r2SCAN run on HfTi3CN3 (Amm2, orthorhombic), +2.25% biaxial strain in the (100) plane finished: near-Fermi-level density of states (DOS, window half-width ≈ 0.2 eV) = 0.369 states/eV per atom
PBEsol run on δ-tantalum nitride finished: near-Fermi-level density of states (DOS, window half-width ≈ 0.2 eV) = 0.381 states/eV per atom, average band velocity magnitude at E_F = 10.05 10⁵ m/s